1. amorphous InGaZnO4, O atom (bonded to 2 In and 1 Zn; 2.96 Å from the defect) at an O vacancy holding two H (charge 0; as two H on metals; the missing O was bonded to 2 In, 1 Ga and 1 Zn; nearest metals In at 2.1 Å, Zn at 2.2 Å, Ga at 2.3 Å, In at 2.6 Å and Zn at 3.0 Å): r2SCAN meta-GGA (remark: not checked against measurements; a learned potential made the glass; with the core hole its sign may differ) initial-state O 1s binding-energy shift (relative to its element's mean in the defect-free film) -0.58 eV, initial-state O 1s binding-energy shift (relative to the same atom without the defect) 0.06 eV